First-principles data

Calculations on the (100) surface of gamma-CoV2O6 (P-1) (ending in 2 O over O, 2 V and 2 O) with r²SCAN+U yield a displacement of surface oxygen atoms away from the middle of the slab of 0.28 Å.